compound & case & method & remark & enthalpy at 298 K relative to the separated reactants [kJ/mol] \\
\hline
reactant complex of the gas-phase oxidative addition Ru(Me-amd)2(CO) + Si2H6 → Ru(Me-amd)2(SiH3)2(CO) & singlet; Me-amd: N,N'-dimethylacetamidinate & ωB97M-V//ωB97X-D3(BJ) & not checked against measurements & -104.3 \\
encounter complex of MoI$_4$ and CH$_3$CH(CH$_3$)OH in the gas-phase protolysis yielding Mo(CH$_3$CH(CH$_3$)O)I3 and HI & triplet & ωB97M-V//ωB97X-D3(BJ) & not checked against measurements & -71.3 \\
post-reaction complex of the abstraction VOCl$_3$ + SiCl$_3$ → VOCl$_2$ + SiCl$_4$ in the gas phase & doublet & r2SCAN-D4//ωB97X-D3(BJ) & not checked against measurements & -133.7 \\
prereaction complex for gas-phase formation of Sc(OH)$_3$ and HBr from Sc(OH)$_2$Br and H$_2$O by protonolysis & singlet & r2SCAN-D4//ωB97X-D3(BJ) & not checked against measurements & -101.8 \\